Computed values

r2SCAN+rVV10 gives monoclinic Y3La4S8 in C2/m, No. 12 a resistivity × MFP, worst axis of 23.6 ×10⁻¹⁶ Ω m². r2SCAN gives tetragonal ordered TiNiCuGa0.5Al0.5 in P-4m2, No. 115 a resistivity × MFP, worst axis of 17.3 ×10⁻¹⁶ Ω m². r2SCAN predicts that orthorhombic CrTaTi in Imma, No. 74 has a resistivity × MFP, worst axis of 15.0 ×10⁻¹⁶ Ω m². r2SCAN predicts that TiMoIr6 in P4/mmm has a resistivity × MFP, worst axis of 13.3 ×10⁻¹⁶ Ω m².